crystal; symmetry; case; measured; functional; remark; result
Nb6AsP5; Imm2, No. 44; +0.8% uniaxial strain along [010]; -; MACE-MPA-0 (machine-learned potential); -; volume 15.9 Å³ per atom
MoVS4; P-6m2, No. 187; -; -; r2SCAN; -; net moment 0.16 μB per atom
InAl3N3As; P3m1, No. 156; -; -; PBEsol; -; volume 14.2 Å³ per atom
Ba2RuTaO6; P4/mmm, No. 123; -; -; PBEsol; -; volume 13.2 Å³ per atom
Ga2SbAs; P3m1; P3m1 order with 12% unlike pairs; -; PBEsol; -; "density 5.455 g/cm³; mean distance to the nearest neighbour 2.524 Å; lattice constant a 4.154 Å; lattice constant c 27.39 Å"
wurtzite GaP; -; +1.6% biaxial strain in the (10-10) plane, other dimensions held; GaP (F-43m): electron mass = 0.25 m_e (n-type, cyclotron mass, B along [100], pulsed-field cyclotron resonance); PBEsol; -; mean electron mass 0.17 electron masses
InAgTe2; P-42_1m, No. 113; +1.5% biaxial strain in the (100) plane; unstrained InAgTe2 (chalcopyrite, I-42d): density = 6.12 g/cm³ (X-ray); r2SCAN; -; "lattice constant c 4.441 Å; density 6.743 g/cm³; mean distance to the nearest neighbour 2.871 Å; shortest distance from In to its first shell of neighbours 2.969 Å; longest distance from In to its first shell of neighbours 3.137 Å; strain normal to the (100) plane -1.727 %"
MgZnSc4O8; F-43m, No. 216; -; -; PBEsol; -; hole mass (harmonic mean over directions) 1.066 m_e
cubic perovskite BaTiO3; -; started as Pmmm; "Young's modulus = 120 GPa (cubic, ceramic, above Tc), C11 = 214 GPa (cubic), C12 = 140 GPa (cubic), C44 = 119 GPa (cubic); BaTiO3 (tetragonal, P4mm): shear modulus = 67 GPa (polycrystal, 293 K)"; rigid-ion Morse (force field); -; "shear modulus (Hill average) 87.76 GPa; Young's modulus (Hill average) 223.2 GPa; elastic constant C11 227.5 GPa; elastic constant C12 130.5 GPa; elastic constant C44 130.5 GPa; energy relative to the Pm-3m structure 0.00 meV/atom"
Ba2TiSnO6; P4mm, No. 99; +0.5% biaxial strain in the (001) plane; -; HSEsol; -; computed smallest direct gap 4.188 eV
tetragonal BiOBr; P4/nmm, No. 129; +2.4% biaxial strain in the (001) plane; unstrained BiOBr (P4/nmm): smallest direct gap = 3.0 eV (293 K, optical absorption); r2SCAN; -; computed smallest direct gap 2.457 eV
HfZrSi2O8; P2; -; -; LAK; doubtful: it includes the strain energy of another functional's geometry; energy of formation -3.16 eV per atom
InAlSeTe2; R3m, No. 160; on the lattice of InSbSeTe2; -; LDA; -; density of states within about 0.2 eV of the Fermi level 0.285 states/eV per atom
Mg2HfZrO6; Fm-3m, No. 225; -; -; HSE06@PBE; -; computed band gap 2.23 eV
As2SeS2; -; isolated sheet, +2% biaxial strain in its plane; -; PBE; -; "mean distance to the nearest neighbour 2.319 Å; height between the outermost atoms 2.946 Å; shortest distance from S to its first shell of neighbours 2.280 Å; longest distance from S to its first shell of neighbours 2.311 Å"
BaSrZrTiO6; Pmm2, No. 25; -; -; PBEsol; -; computed band gap 2.41 eV